First-principles data

Ag₂CdGeTe₄ [I4̄2m] | PET-MAD-S 1.6+D3(BJ) (machine-learned potential) | ΔHf: -0.18 eV/atom
Ca₄HfGe₃O₁₂ [P1̄] | r2SCAN meta-GGA | ΔHf: -2.77 eV/atom
In3Ga2Al2Sb7 [I-4m2] | DFT-LDA | ΔHf: -0.13 eV/atom
SnGe₇ [P4̄m2] | r2SCAN+SOC | ΔHf: 0.03 eV/atom